crystal, case, functional, remark, net Ni growth per cycle (100 °C) [atoms/nm²], net Si growth per cycle (100 °C) [atoms/nm²]
"NiSi film grown by thermal ALD from sequential NiCl2 and SiH3N(CH3)2 exposures, in that order, on Ni/Si-terminated NiSi(111)", "doses: 10 Pa for 2 s then 100 Pa for 10 s, with 5 s purges", a mean-field microkinetic model on optB88-vdW//rev-vdW-DF2 (worse than guessing on published processes), "this model missed its lab check; growth from the precursor alone may be false; some by-products' volatility is assumed; saturation is unsure, as dense layers rebuild the surface; self-limited growth, off the film's composition, with solid NiCl2 favoured; not yet steady", 0.23, 0.00
thermal ALD of Ni2Si on Ni-terminated δ-Ni2Si(100) (b < a < c setting) using NiCl2 followed by Si2H6, "doses: 10 Pa for 2 s then 100 Pa for 10 s, with 5 s purges", a mean-field microkinetic model on r2SCAN+rVV10//rev-vdW-DF2 (worse than guessing on published processes), "this model missed its lab check; growth from the precursor alone may be false; some by-products' volatility is assumed; saturation is unsure, as dense layers rebuild the surface; self-limited growth, off the film's composition; the amount may depend on the film's assumed reach", 11, 8.6
NiSi2 thermal ALD (Ni(Me-amd)2/purge/Si3H8/purge) on the Si-terminated (111) surface of NiSi2, "doses: 10 Pa for 2 s then 100 Pa for 10 s, with 5 s purges, Me-amd: N,N'-dimethylacetamidinate", a mean-field microkinetic model on rev-vdW-DF2 (worse than guessing on published processes), "this model missed its lab check; growth from the precursor alone may be false; the precursor already loosens a ligand as it lands; the model has no sink for the precursor's carbon, so any that stays limits growth; saturation is unsure, as dense layers rebuild the surface; no growth of NiSi2, with solid Si3N4 favoured; that may be false, as this functional puts deposition too far uphill; not yet steady", 0.0077, 0.00